Computed values

DFT (r2SCAN) gives Sc2MgZr in P4/mmm a G of 32.7 GPa, an E-modulus of 82.9 GPa, a Poisson ratio (ν) of 0.27, a ρ of 3.58 g/cm³, a bulk modulus of 59.5 GPa and a universal anisotropy index (5G_V/G_R + K_V/K_R − 6) of 2.5.
DFT (r2SCAN) predicts that EuPdCuP2 in I-4m2, No. 119 has an ε″ (interband, 3 eV) of 10 and an ε″ (interband, 5 eV) of 8.1.
DFT (r2SCAN) gives Zr3Al2 in P42/mnm, No. 136 a color coordinate L* of 72, an a* (CIELAB colour) of 2, a b* value of -1 and a colour coordinate C* (CIELAB) of 2.
r2SCAN with spin–orbit coupling gives Co2IrGa in F-43m, No. 216 an orbital magnetic moment of iridium with spins along the a axis of 0.023 μ_B and an orbital magnetic moment of gallium with spins along the a axis of 0.003 μ_B.